Calculated properties

According to r²SCAN, an Au_Pt center in C15 CaPt₂ in Fd3̄m (x_Au = 25%) has a density of states within about 0.4 eV of the Fermi level of 0.484 states/eV per atom. According to PBE, a B_C center (site 2 of 3) in rhombohedral Ti₈C₅ in R3̄m (substitution level 1/10) has a lattice constant a of 6.167 Å, a lattice constant c of 14.90 Å, a mean distance from the doped site to its 6 nearest neighbours of 2.219 Å and a change in volume per atom of 1.276 %. According to PW91, a (010) slab of orthorhombic TaMo₄ in Fmmm (4.5 Å thick) (remark: doubtful: it includes the strain energy of another functional's geometry) has a surface energy of 2.74 J/m². At the PBE level, the (001) surface of rock-salt NbC in Fm-3m (11.2 Å film) shows a density of states within about 0.2 eV of the Fermi level of 0.365 states/eV per atom.